DFT results

SCAN predicts that Fe₃CoAu₂ intermetallic (space group P3m1, no. 156) (remark: doubtful: it includes the strain energy of another functional's geometry) has a heat of formation of 0.14 eV per atom.

GGA-PBEsol predicts that CoRh₄Al₅ intermetallic (space group P4/m, no. 83) (at p = 5 GPa) has a mean density of states in a window of roughly ±0.2 eV centred on E_F of 0.287 states/eV per atom.